At the DFT (r2SCAN) level, ScAu4 (space group I4/m) shows an atomic volume of 17.7 Å³ per atom. According to TM, a neutral O vacancy defect (site 2 of 3) in Mn₄SnO₈ (space group C2/m, No. 12) (26 atoms per supercell) (remark: not the ground state; doubtful: the cell, or its vacuum, may be too small for this result) has a calculated HOMO-LUMO gap of 0.000 eV. At the DFT (r2SCAN) level, a free-standing 2D crystal of LuScS₂Br₂ (space group Pmm2, No. 25) (2L) shows a directionally averaged hole effective mass (harmonic mean) of 0.473 m_0. At the rVV10 level, a free-standing 2D crystal of InGa₅Te₄S₂ (space group Cm, No. 8) (3L) (remark: doubtful) shows a cleaving energy of 0.35 J/m^2. At the DFT (r2SCAN) level, neutral Ti on the Al site in L21 TiMn₂Al (32 atoms per supercell) (remark: doubtful) shows a mean radial shift ⟨Δr⟩ of the defect's first neighbours (negative if inward) of -0.026 Å and a maximum host-atom displacement of 0.046 Å. At the vdW-DF-C09 level, the (110) surface of FeCo5 (space group P4/mmm) (5.2 Å film) shows a net magnetization of 1.89 μB/atom. According to DFT-PBEsol, In substituting for Pb (site 2 of 4) in Pb8STe7 (space group P-1) (1 in 16) has a substitution energy E_sub of 0.43 eV. According to DFT (r2SCAN), the (0001) surface of Zr₂CuZn₆ (space group P3̄m1, No. 164) (11.0 Å slab) has a WF of 4.50 eV. According to vdW-DF2, the (100) surface of TiRhPtZn (space group I-4m2) (8.0 Å film) has a N(E) within ~0.2 eV of EF of 0.791 states/eV per atom. According to rev-vdW-DF2, a free-standing 2D crystal of PtSSe (space group P3̄m1, No. 164) (4L) has a cleaving energy of 0.46 J/m^2. According to PBEsol+DMFT, MnRh2Ga4 (space group P4/mmm) has a largest lasting magnetic moment of any d shell in the paramagnetic regime of 2.309 μ_B and a largest equal-time local magnetic moment of any d shell of 2.847 μ_B. According to MACE-MPA-0 (machine-learned potential), the (001) surface of Pd₂Cu₂Sn (space group C2/m, No. 12) (13.6 Å slab) has a surface energy of 1.25 J/m^2.